Simulation summary

| Crystal | Symmetry | System | lab value | Theory | Remark | Result |
|---|---|---|---|---|---|---|
| tetragonal F<sub>5</sub>In<sub>2</sub>OW | I4mm, No. 107 | - | - | DFT (PBEsol) | - | theoretical VBM–CBM gap 0.0 eV |
| hexagonal AuIn<sub>2</sub>Ni<sub>3</sub> | P6/mmm, No. 191 | -0.8% biaxial strain in the (0001) plane | - | TPSS | - | mean atomic volume 16 Å3/atom |
| beta-Mn-type Al<sub>2</sub>CMo<sub>3</sub> | - | +0.8% uniaxial strain along [111] | - | PET-MAD-S 1.6 (machine-learned potential) | - | ΔE vs. the undeformed cell 0.841 meV/atom; longitudinal stress in uniaxial tension (+) or compression (−) 2.568 GPa |
| rhombohedral Bi<sub>3</sub>In<sub>3</sub>Te<sub>8</sub>Zr | R-3m, No. 166 | - | - | PET-OMAD-S (machine-learned potential) | without LO-TO splitting | top zone-centre optical mode 162 cm^-1 |
| EuMgBi2 | I4/mmm | - | - | DFT (PBEsol) | - | lowest optical-branch frequency at the BZ center (negative for an imaginary mode) 43.13 cm^-1 |
| rhombohedral BiGaS | R-3m, No. 166 | - | - | r2SCAN+rVV10 | - | mean atomic volume 24 Å3/atom |
| rhombohedral BiFO | R-3m, No. 166 | - | BiFO (matlockite (PbFCl) type, P4/nmm): band gap = 3.6 eV | rev-vdW-DF2 | - | theoretical E<sub>g</sub> (direct) 2.764 eV |
| Zr₄MoCN₄ | #44 | - | - | MACE-MPA-0 (machine-learned potential) | - | formation energy per atom -1.4 eV per atom |
| monoclinic PtS<sub>4</sub>Sn | P2/m, No. 10 | - | - | PBEsol0 | - | theoretical VBM–CBM gap 2.4 eV |
| R-Nb<sub>2</sub>O<sub>5</sub> | - | +2.4% uniaxial strain along [001], other dimensions held | unstrained Nb2O5 (phase not stated): electron mass = 3 m_e (density-of-states) | DFT (r2SCAN) | - | m<sub>e</sub>* 0.77 m0 |
| tetragonal FeNi<sub>3</sub> | I4/mmm, No. 139 | on the lattice of FePd3 | - | hybrid DFT (HSE06) | - | theoretical VBM–CBM gap 0.0 eV |
| trigonal BiGeI<sub>6</sub>Rb | P312, No. 149 | - | - | DFT (PBEsol) | - | lowest optical-branch frequency at the BZ center (negative for an imaginary mode) 12.43 cm^-1; mean high-frequency relative permittivity 4.962; long-wavelength index of refraction (isotropic average) 2.228 |
| cubic Fe<sub>4</sub>PdPt | F-43m, No. 216 | +2% uniaxial strain along [001], other dimensions held | - | DFT (PBEsol) | - | mean nearest-neighbor separation 2.487 Å; minimum distance from Pt to its nearest neighbors 2.763 Å; longest Pt–neighbour distance in the first coordination sphere 2.900 Å |
| monoclinic In<sub>2</sub>S<sub>3</sub>Te<sub>2</sub> | C2/m, No. 12 | - | - | rev-vdW-DF2 | doubtful: the gap is so narrow that the bands may be inverted | harmonic average of the effective mass of holes over crystal directions 0.231 m0 |
| hexagonal Ru<sub>2</sub>YZn<sub>3</sub> | P6/mmm, No. 191 | - | - | PET-OMat-S (machine-learned potential) | - | compression modulus 120 GPa |
| HfWTi2Si4 | Pmm2 | - | - | HISS | - | lowest optical-branch frequency at the BZ center (negative for an imaginary mode) 59.82 cm^-1 |